Simulation summary

| Compound | Case | Method | Remark | ⁷¹Ga NMR quadrupolar coupling parameter C_Q [MHz] |
|---|---|---|---|---|
| amorphous InGaZnO4 of low density (5.24 g/cm³) | Ga atom (bonded to 4 O; 3.67 Å from the defect) at an O vacancy holding two H (charge 0; as two H on metals; the missing O was bonded to 2 Ga and 2 Zn; nearest metals Ga at 1.8 Å, Zn at 2.1 Å, Ga at 2.7 Å, Zn at 2.7 Å and Zn at 3.6 Å) | LAK on r²SCAN geometries | such values missed their lab check; a learned potential made the glass; includes a lasting rearrangement of the glass | -9.2 |
| amorphous Ga2O3 | Ga atom (bonded to 4 O; 3.99 Å from the defect) at interstitial H (charge -1; as a hydroxyl; nearest metals Ga at 2.4 Å, Ga at 2.4 Å, Ga at 2.5 Å, Ga at 2.8 Å and Ga at 3.2 Å) | HSE06 on r²SCAN geometries | such values missed their lab check; a learned potential made the glass; metals trap two of the electrons, and in HSE06 such forms are almost never as stable as charge +1; includes a lasting rearrangement of the glass; the sign means little, as η is near 1 | -18.7 |